Simulation summary

α-cristobalite SiO2(101) slab bearing 4.9 single silanols (≡Si-OH) per square nanometer of surface, band of the O-H stretch of hydrogen-bonded OH bonded to Si (the 2nd highest in wavenumber of 4 such; one mode per cell) at the reacting site before the step Si-O-H* + HfCl4 → Si-O-HfCl3* + HCl (earlier: SiCl4 binds at O-H and loses Cl as HCl, then H2O replaces the grafted group's Cl with OH, releasing HCl (three times)), A_cell = 1.6 nm² by GGA-PBEsol (remark: not checked against measurements; rough, from few k-points) -> IR band intensity per simulation cell (sum over both field directions parallel to the surface) 1400 km/mol